ordered CdSe₀.₈Te₀.₂ [R3̄m] / GGA-PBEsol / minimum optical phonon frequency ω_min at the Γ point (imaginary modes negative) 35.98 cm⁻¹
Na3Li3TePo2 [Imm2], +0.75% uniaxial strain along [001] / GGA-PBEsol / minimum optical phonon frequency ω_min at the Γ point (imaginary modes negative) 41.02 cm⁻¹ / average ε_∞ 5.220 / isotropically averaged refractive index n(λ → ∞) 2.285
KTlF₂ [R3̄m] / PBEsol+D3(BJ) / minimum optical phonon frequency ω_min at the Γ point (imaginary modes negative) 60.13 cm⁻¹
InPCl6 [P312] / rVV10 / minimum optical phonon frequency ω_min at the Γ point (imaginary modes negative) -37.68 cm⁻¹
CuY₂Lu [P4/mmm] / GGA-PBEsol / minimum optical phonon frequency ω_min at the Γ point (imaginary modes negative) 84.53 cm⁻¹ / phonon-limited basal-plane resistivity at 300 K 42.75 μΩ-cm / phonon-limited resistivity along the c axis at 300 K 117.2 μΩ-cm / dimensionless electron–phonon coupling λ_el-ph 0.592 / mean free path of electrons at 300 K 2.517 nm
HfCo2Ga [Fm-3m], -2% uniaxial strain along [111] / r²SCAN / minimum optical phonon frequency ω_min at the Γ point (imaginary modes negative) 189.5 cm⁻¹
Sn₇Se₅Te₂ [R3̄m], [112̄0], [0001] shear strain component = +2.25% / SevenNet-0 (machine-learned potential) / minimum optical phonon frequency ω_min at the Γ point (imaginary modes negative) -40.98 cm⁻¹
In₂MgSr₃ [P4/mmm] / GGA-PBEsol / minimum optical phonon frequency ω_min at the Γ point (imaginary modes negative) 55.34 cm⁻¹
NbAs2 [C2/m], +1.5% biaxial strain in the (100) plane / r²SCAN / minimum optical phonon frequency ω_min at the Γ point (imaginary modes negative) 129.3 cm⁻¹
Hg4SSe3 [P3m1] / GGA-PBEsol / minimum optical phonon frequency ω_min at the Γ point (imaginary modes negative) 19.53 cm⁻¹ / average κ_L at 300 K 0.819 W/m·K / lattice contribution to the thermal conductivity normal to the c axis at 300 K 0.806 W/m·K / lattice thermal conductivity in the c direction at 300 K 0.846 W/m·K / direction-averaged lattice contribution to the thermal conductivity at 300 K with every element isotopically pure 0.821 W/m·K
Mo₃Nb₂N₅ [P6̄m2] / GGA-PBEsol / minimum optical phonon frequency ω_min at the Γ point (imaginary modes negative) 95.15 cm⁻¹ / phonon-limited basal-plane resistivity at 300 K 42.93 μΩ-cm / phonon-limited resistivity along the c axis at 300 K 60.50 μΩ-cm / dimensionless electron–phonon coupling λ_el-ph 0.918 / mean free path of electrons at 300 K 2.907 nm
Pt2Mo-type Ni₂V [Immm], -2.4% biaxial strain parallel to (001) / r²SCAN / minimum optical phonon frequency ω_min at the Γ point (imaginary modes negative) 204.7 cm⁻¹
Zr₂InScB₄ [Cmmm] / MACE-MPA-0 (machine-learned potential) / minimum optical phonon frequency ω_min at the Γ point (imaginary modes negative) 64.69 cm⁻¹
BiBaPO₆ [P312] / r²SCAN / minimum optical phonon frequency ω_min at the Γ point (imaginary modes negative) 93.23 cm⁻¹ / average ε_∞ 3.950 / isotropically averaged refractive index n(λ → ∞) 1.987 / Δn (n_e − n_o) -0.344
InNi₂La [R3̄m] / GGA-PBEsol / minimum optical phonon frequency ω_min at the Γ point (imaginary modes negative) 91.35 cm⁻¹ / phonon-limited basal-plane resistivity at 300 K 19.53 μΩ-cm / phonon-limited resistivity along the c axis at 300 K 64.67 μΩ-cm / dimensionless electron–phonon coupling λ_el-ph 0.519 / mean free path of electrons at 300 K 4.980 nm
V₂NbC₂ [R3̄m] / r²SCAN / minimum optical phonon frequency ω_min at the Γ point (imaginary modes negative) 161.2 cm⁻¹